formula, space group, functional, mean atomic volume [Å³ per atom]
TiPtZn₂, "F4̄3m, #216", r2SCAN, 14.5
Ca2Ga3, Fdd2, r2SCAN, 22.8
CuAs₂O₆, "C2/m, #12", r2SCAN, 9.9
Mg₇Cd₂₄ZnTe₃₂, "Fmm2, #42", HSEsol, 33.6
Ni₆CuAl, "P4/mmm, #123", r2SCAN+rVV10, 10.7
Ra₂HoAsO₆, "Fm3̄m, #225", r2SCAN, 14.2
Sr₂AuGe₂, "C2/m, #12", r2SCAN, 26.6
Pd5AuTe, P4/mmm, r2SCAN, 17.2
CsCl-type CaHg, "Pm3̄m, #221", r2SCAN+rVV10, 25.9
PmS₂, "P2₁/c, #14", r2SCAN, 21.7
KAu2Zn2, I4/mmm, r2SCAN+rVV10, 21.4
In26BN27, F-43m, r2SCANh, 15.0